Compound, Space group, System, Functional, Remark, Result
wurtzite GaN, P63mc, "Ge on Ga's site next to interstitial F, charge 0, Cs symmetry, local vibrational mode: the highest of 8 found about its light atoms, mostly of atoms other than the defect's F", RPBE at r²SCAN's lattice, further local modes may be missing, harmonic wavenumber 798 cm^-1
"In-Ga-Zn oxide (amorphous, 2:3:1 metal atomic ratio)", -, "Ga atom (bonded to 4 O; 2.47 Å from the defect) at an O vacancy holding one H (charge +1; as H on metal; the missing O was bonded to 1 In and 2 Ga; nearest metals Ga at 1.8 Å, In at 2.2 Å, Ga at 2.5 Å, Ga at 3.4 Å and Ga at 3.8 Å)", HSE06 on r²SCAN geometries, such values missed their lab check; a learned potential made the glass, NQCC C_Q for Ga-71 30.1 MHz